Simulation summary

We ran r2SCAN on Ba2ZnOsO6 (Fm-3m) and found that its unscreened Drude plasma energy is 1.49 eV, its lowest plasmon frequency is 0.77 eV, its optical transparency window width ΔE above the plasmon is 1.68 eV, its percentage of solar radiation absorbed by an opaque slab is 79 %, its T$_{lum}$ (film thickness 10 nm) is 83 % and its average interband dielectric loss factor ε″ over the 800–2500 nm band is 0.17.